| Formula | Symmetry | System | Method | Density of states within about 0.2 eV of the Fermi level [states/eV per atom] |
|---|---|---|---|---|
| LaYSbC2 | I4mm | on the lattice of LaYSbO2 | HSE06 | 0.699 |